A 2D sheet of AsSbSTe2 was studied in HSE03 (remark: doubtful), where its E_vac − E_VBM equals 5.96 eV. A 2D sheet of W2S3Se (uniaxial strain of +2% parallel to the shortest primitive vector) was studied in vdW-DF-cx (remark: doubtful), where its E_vac − E_VBM equals 5.47 eV. Within PBE, a 2D sheet of MoWS4 is found to have an E_vac − E_VBM of 5.85 eV. Within LDA, a sheet of ScSbSeTe2 (-1% uniaxial strain along a shortest lattice vector) (remark: doubtful: the k-points may have missed a band edge, or a crossing of bands) is found to have an E_vac − E_VBM of 6.00 eV. Within HSE06, a 2D sheet of Ti2S3Se (in the unit cell of Hf2S3Se) is found to have an E_vac − E_VBM of 6.57 eV. Within PBEsol, a 2D sheet of WSSe (ε_yy = +3%, other strain components zero, y in-plane and ⊥ shortest lattice vector) is found to have an E_vac − E_VBM of 5.44 eV. A sheet of HfNBr (+3% biaxial strain in its plane) was studied in PBE0@PBE, where its E_vac − E_VBM equals 7.34 eV. Within rSCAN, a sheet of MoSSe (+2% biaxial strain in its plane) is found to have an E_vac − E_VBM of 5.79 eV. Within r2SCAN, a 2D sheet of Bi3SbTe6 is found to have an E_vac − E_VBM of 5.37 eV. Within r2SCAN, a 2D sheet of tin(IV) selenide is found to have an E_vac − E_VBM of 6.28 eV. Within PW91, a 2D sheet of ScTeCl is found to have an E_vac − E_VBM of 6.99 eV. Within HSE06@PBE, a 2D sheet of WSeTe (both in-plane lattice constants changed by +2.4%) is found to have an E_vac − E_VBM of 5.05 eV.